Simulation summary

an adlayer of atomic O on Sc/Si-terminated ScSi(010) (axes c < a < b), 1.16 nm² cell by rev-vdW-DF2 (remark: the surface itself rearranges; at best metastable in rev-vdW-DF2; the program warned about an electronic state; may be far too high, as forms that rebuild the surface were set aside) => work function (16.3 per nm²) 4.00 eV, mean Bader charge per adsorbate (16.3 per nm²) -1.48 e
amorphous Ga2O3, O atom (bonded to 3 Ga; 3.00 Å from the defect) at an O vacancy holding one H (charge -1; as H on metal; the missing O was bonded to 3 Ga; nearest metals Ga at 1.3 Å, Ga at 1.8 Å, Ga at 2.5 Å, Ga at 3.0 Å and Ga at 3.1 Å) by r²SCAN (remark: such values missed their lab check; a learned potential made the glass; metals trap two of the electrons, and in HSE06 such forms are almost never as stable as charge +1) => quadrupole coupling C_Q of ¹⁷O 4.44 MHz, field-gradient asymmetry η 0.66
monoclinic HfO$_{2}$(001) with 7.6 bridging OH nm⁻², etch step *Hf + *OH + HI(g) → *Hf-I + H2O(g) (HI turning OH into H2O), simulation cell with a 1.06 nm² cross-section parallel to the surface by transition-state theory on HSE06-D3(BJ)//r2SCAN+rVV10 (remark: not checked against measurements; a barrierless path may exist; the products lie above the transition state) => log10 of the rate constant of crossing the barrier in s⁻¹ (from the adsorbed state, 25 °C) 10.0, log10 of the rate constant of crossing the barrier in s⁻¹ (from the adsorbed state, 250 °C) 10.8, log10 of the rate constant of crossing the barrier in s⁻¹ (from the adsorbed state, 600 °C) 11.2
orthorhombic Y$_{3}$WB$_{7}$ in Cmcm, no. 63, r2SCAN-optimized geometry with lattice parameters a < c < b by r2SCAN + Boltzmann transport with a constant mean free path (remark: this method missed its lab check; the bands' parts of the mean Hall coefficient nearly cancel, so unequal scattering could change even its sign) => ordinary weak-field Hall coefficient at 295 K (negative if electron-like) (field along a) -25.2 ×10⁻¹⁰ m³/C, ordinary weak-field Hall coefficient at 295 K (negative if electron-like) (field along b) -53.5 ×10⁻¹⁰ m³/C, ordinary weak-field Hall coefficient at 295 K (negative if electron-like) (field along c) -3.52 ×10⁻¹⁰ m³/C, ordinary weak-field Hall coefficient at 295 K (negative if electron-like) (averaged over directions) -27.4 ×10⁻¹⁰ m³/C
gas-phase reaction BF3 + H2S → BF2(SH) + HF by r2SCAN-D4//PBE0-D3(BJ) (remark: not checked against measurements) => reaction enthalpy at 298 K 79.2 kJ/mol
non-crystalline InGaZnO$_{4}$, reaction Ga-O + H2 → Ga-H + H-O of one molecule with one Ga-O bond, one 1.84 Å bond screened for low product energy, nearest neighbours 4 O for the attacked Ga and 2 Ga plus 1 Zn for the leaving O, whose remaining bonds lie 89° and 96° from this one by transition-state theory on r2SCAN+rVV10 (remark: not checked against measurements; a learned potential made the glass; the search is unsure in glasses with a metal; reducing the cations instead may be far more favourable; leaves out any barrier to the bond's final parting; no tunnelling or back reaction) => log10 of the rate constant in s⁻¹ (once the molecule is beside the bond, 400 °C) 8.8, log10 of the rate per bond in s⁻¹ (in equilibrium with the gas at 1 bar, 400 °C) -5.5, log10 of the rate constant in s⁻¹ (once the molecule is beside the bond, 900 °C) 10.6, log10 of the rate per bond in s⁻¹ (in equilibrium with the gas at 1 bar, 900 °C) -0.3
HF$_{2}$⁻-induced Si–C bond scission in Si(OSiH$_{3}$)$_{2}$(OH)–CH$_{3}$ (low-k OSG cluster model) in aqueous solution, 3 additional explicit H₂O, etchant at 1 mol L⁻¹, alternative pathway (associative) rather than the lowest found by r2SCAN-D4/SMD//B3LYP-D4 (remark: this method missed its lab check) => Gibbs energy barrier at 25 °C (largest rise from the reactants or any minimum reached first) 146.3 kJ/mol
the reaction Ti(NH2)Br2* → Ti(NH)Br2* + H* on N/Ti-terminated TiN(100) by rev-vdW-DF2 (remark: this method puts whole depositions too far uphill) => reaction energy (each species adsorbed separately) 0.41 eV
Al(N(CH$_{3}$)$_{2}$)F$_{2}$* on Al-terminated γ-TiAl(110) by rev-vdW-DF2 => zero-point energy change on adsorption 0.02 eV, net Bader charge on the adsorbate -1.08 e, work function change on adsorption (one adsorbate per 1.37 nm²) 0.05 eV, highest harmonic wavenumber of the adsorbate 3001 cm-1
Mo_4/graphene, lowest-energy structure found, unreacted with the surface by GGA-PBEsol (remark: the same calculation in r2SCAN+rVV10 missed its lab check) => binding energy per atom against isolated adatoms (positive if bound) 3.34 eV, energy to detach one atom as an isolated adatom 4.71 eV, energy per atom relative to the bulk metal 3.38 eV, binding energy per atom against free atoms (positive if bound) 3.74 eV, energy to split into adsorbed clusters of 2 and 2 atoms 4.48 eV
ZnF* + * → Zn* + F* on Ru(0001), with * a surface site by harmonic transition-state theory on optB88-vdW//rev-vdW-DF2 (remark: the same calculation in rev-vdW-DF2 missed its lab check on barriers) => log10 of the forward rate constant in s⁻¹ (200 °C) 8.7, log10 of the forward rate constant in s⁻¹ (300 °C) 9.3, log10 of the forward rate constant in s⁻¹ (400 °C) 9.7, log10 of the backward rate constant in s⁻¹ (300 °C, per site at unit coverages) 11.0
amorphous mixed oxide of indium, gallium and zinc in the atomic proportions 5:1:6, Zn atom (bonded to 4 O at 1.91 to 2.05 Å), defect-free, melt-quenched sample 3 by r²SCAN (remark: such values missed their lab check; a learned potential made the glass) => quadrupole coupling C_Q of ⁶⁷Zn -19.6 MHz, field-gradient asymmetry η 0.50
reaction SiOF$_{2}$(g) → SiF$_{2}$(g) + O(g) by PBE0-D3(BJ)//ωB97X-D3(BJ) (remark: not checked against measurements) => bond dissociation energy at 0 K 5.11 eV
rhombohedral AlF$_{3}$, Zn at the Al position (Zn$_{\mathrm{Al}}$) by DD-RSH-CAM => distance from the Zn atom to its nearest neighbour, F (charge +1) 1.78 Å, displacement of the Zn atom from the lattice site (charge +1) 0.20 Å, distance from the Zn atom to its nearest neighbour, F (charge 0) 1.79 Å, displacement of the Zn atom from the lattice site (charge 0) 0.00 Å, distance from the Zn atom to its nearest neighbour, F (charge -1) 1.95 Å, displacement of the Zn atom from the lattice site (charge -1) 0.00 Å
gaseous TaCl2⁺, triplet, cation of: tantalum dichloride by B2GP-PLYP-D3(BJ)//ωB97X-D3(BJ) (remark: the singlet is spin-contaminated, so the true gap is probably about twice this) => electronic energy of the singlet relative to the triplet 0.18 eV
Hf$_{0.5}$Zr$_{0.5}$O$_{2}$:Ti (Pca2₁, Ti on 6.25% of cation sites), fully relaxed, one Hf$_{15}$Zr$_{15}$Ti$_{2}$O$_{64}$ SQS, uniform switching through the tetragonal P4_2/nmc structure by HSE06 on r2SCAN+rVV10 geometries => calculated band gap (at the transition state) 4.88 eV
AlN(10-10), with one OH on each top Al and one H on each top N, after adsorbing 4.3 HF per nm², reaction HF(g) → HF(surface, split or whole), 0.93 nm² cell by HSE06//r2SCAN+rVV10 (remark: not checked against measurements; a rebuilt layer, which a real surface needn't reach; the starting surface has a lower form) => mean reaction energy (from zero up to this coverage) -2.02 eV, mean reaction energy (from 2.2 per nm² up to this coverage) -2.17 eV
ZrO$_{2}$:Ce (Pca2₁, Ce on 6.25% of cation sites), (111) film, in-plane biaxial strain -3%, a single quasi-random Zr$_{30}$Ce$_{2}$O$_{64}$ configuration by r²SCAN (remark: not checked against measurements) => lattice constant a 5.229 Å, lattice constant b 5.055 Å, lattice constant c 5.091 Å
4H-SiC in P6$_{3}$mc, no. 186, Si–vacancy complex (Si$_{\mathrm{C}}$–Vac$_{\mathrm{C}}$), 4H polytype, charge +1, spin 1/2, on the quasi-cubic site of C and the quasi-cubic site of C, about C1 symmetry, nucleus: Si with 2 C at 1.89 Å and 2 Si at 2.20 to 2.56 Å, 3.2 Å from the atom with the most spin by PBEsol on HSE06 geometries (remark: the isotropic part lacks core polarization) => isotropic ²⁹Si hyperfine coupling a -185 MHz, axial ²⁹Si hyperfine coupling b (A∥ = a + 2b) -9.24 MHz
gas-phase reaction GeH3(iPr) → GeH4 + propene by r2SCAN-D4//PBE0-D3(BJ) (remark: not checked against measurements) => reaction enthalpy at 298 K 99.2 kJ/mol
otherwise Cl-covered Si(001)-2×1, reaction H2O(g) → OH* + H* (dissociative adsorption) at the two atoms of one dimer (bare Si and bare Si), 2.36 nm² cell by RPBE//r2SCAN+rVV10 (remark: not checked against measurements) => adsorption energy before reaction (negative if bound) -0.68 eV, reaction energy (from the separated reactants to the product) -2.29 eV
slab model of the orthorhombic Pca21 ZrO$_{2}$ (111) surface (free-standing, 5 cation layers), 1 adsorbed H$_{2}$O per face in a 46 Å² cell, negative face given 1 H⁺ taken from the positive face, polar direction c by r2SCAN+rVV10 (remark: not checked against measurements) => surface energy (mean of both faces, relative to the crystal and free H2O at 0 K) 0.92 J/m², energy relative to the bulk monoclinic (P21/c) phase and free H2O at 0 K 298.4 meV per cation, energy of the crystal that it was cut from relative to the bulk monoclinic (P21/c) phase 34.8 meV per cation, energy change from the bare film (per cell, taking up H2O, negative if favorable) -3.803 eV
layered hexagonal AlN co-doped with 4.17 cat% Li and 8.33 cat% Ti, held flat, fully relaxed, single Al$_{42}$Ti$_{4}$Li$_{2}$N$_{48}$ SQS by GGA-PBEsol (remark: not checked against measurements) => lattice constant a 3.324 Å, lattice constant c 4.144 Å
gas-phase dissociation c-C4H3F5⁺ → C4H2F5⁺ (SMILES FC1[CH]C(F)(F)C1(F)F) (rearranged) + H, parent molecule: 1,1,2,2,3-pentafluorocyclobutane by ωB97M-V//ωB97X-D3(BJ) (remark: not checked against measurements) => dissociation energy at 0 K 1.98 eV
In-Ga-O in the amorphous phase (In:Ga at. ratio 3:1), Ga atom (neighbours O at 1.82, 1.83 and 1.83 Å; H at 1.54 Å; nearest metal Ga at 2.87 Å; 1.54 Å from the defect) at an O vacancy holding two H (charge 0; as two H on metals; the missing O was bonded to 1 In and 2 Ga; nearest metals Ga at 1.9 Å, Ga at 2.0 Å, In at 2.3 Å, In at 3.2 Å and Ga at 3.2 Å) by r²SCAN (remark: such values missed their lab check; a learned potential made the glass) => quadrupole coupling C_Q of ⁷¹Ga -12.4 MHz, field-gradient asymmetry η 0.22
Cl substituting for Ni at the coincidence interface of NiAl(110) with Ru(0001), one solute atom per 0.93 nm², matched at 8:15 surface cells, rotated by 30°, Ru strained by -0.2% and -2.2% by r²SCAN (remark: not checked against measurements; an idealized interface, with no sites tried inside the Ru) => segregation energy from a substitutional site in bulk NiAl (negative if bound) (most stable site) -1.84 eV
Si$_{32}$C$_{16}$O$_{48}$H$_{32}$ supercell representing OSG (SiCOH) with one CH$_{2}$ bridge per three oxygen bridges, reaction Si-O + NH3 → Si-NH2 + H-O of one molecule with one Si-O bond, a single typical 1.62 Å bond between the attacked Si (bound to 4 O) and the leaving O (bound to 2 Si, bond angle 144°) by PBE0-D3(BJ) on r2SCAN+rVV10 geometries (remark: not checked against measurements; the glass is a bond-switching model) => energy of the molecule beside the bond before it reacts (relative to the free gas and the empty glass) -0.10 eV
porous OSG (SiCOH) with CH3/Si = 2/3 (Si$_{27}$C$_{18}$O$_{45}$H$_{54}$ cell), one H2O molecule, most stable site in a single supercell, center 2.37 Å from the nearest unperturbed host atom, shortest guest–host distance d(H–O) = 2.02 Å, static by r2SCAN+rVV10 (remark: the glass is a bond-switching model) => harmonic wavenumber of the guest with the glass held still (7th highest mode) 150 cm-1, harmonic wavenumber of the guest with the glass held still (8th highest mode) 90 cm-1
θ-CuAl2 in I4/mcm, W on Al's site by RPBE (remark: not checked against measurements) => relaxation volume -3.9 Å³, slope of the formation energy with tensile biaxial strain in the (001) plane 0 meV/%, slope of the formation energy with tensile strain under uniaxial stress along [100] 0 meV/%
amorphous mixed oxide of indium, gallium and zinc in the atomic proportions 2:1:1, Ga atom (bonded to 5 O; to 4 O without the defect; 2.41 Å from the defect) at an O vacancy holding two H (charge +2; as one H on metal and a hydroxyl; the missing O was bonded to 1 In, 1 Ga and 2 Zn; nearest metals In at 1.8 Å, Zn at 2.0 Å, Zn at 2.2 Å, Ga at 2.4 Å and Zn at 3.6 Å) by HSE06 on r2SCAN geometries (remark: such values missed their lab check; a learned potential made the glass) => quadrupole coupling C_Q of ⁷¹Ga 18.0 MHz
adsorbed Ta cluster of size n = 4 on an isolated MoS$_{2}$ monolayer with a 1/16 fraction of S vacancies in its top S plane, lowest in energy among the heaped or upright isomers by r2SCAN+rVV10 => shortest Ta-Ta distance within the cluster 2.56 Å, shortest distance to a surface S atom 2.46 Å, net Bader charge on the cluster 1.81 e, net Hirshfeld spin moment on the cluster 0.1 μB, adhesion energy against the free cluster frozen in this shape (positive if bound) 7.45 eV
all-amorphous Al$_{2}$O$_{3}$-on-In$_{3}$GaZn$_{2}$O$_{8}$ stack, Zn atom (bonded to 4 O at 1.90 to 2.29 Å; 2.2 Å from the defect's centre; 3.3 Å into the amorphous In3GaZn2O8 from the interface) at an O vacancy (charge +2; 2.8 Å into the amorphous In3GaZn2O8 from the interface) in a stack by r2SCAN ΔSCF on HSE06 geometries (remark: atoms' shifts narrowly missed their lab check; one small model of the interface; includes a wider rearrangement of the stack; atoms move off their sites) => core-level Zn 2p binding-energy shift (relative to the mean line inside the amorphous In3GaZn2O8 without the defect) 1.05 eV